Calculated properties

## CrNaF6 in Pnma, #62, (101) slab, top layer 2 F (out of 3 F), then F, F (out of 3 F) and Cr
r2SCAN+U results
surface energy γ: 0.16 J/m^2

## MgZn2Se3 in Cc, (101) surface, ending in MgZn2Se3 over MgZn2Se3, from the bulk band edges
r2SCAN meta-GGA results
E_vac − E_CBM: 3.77 eV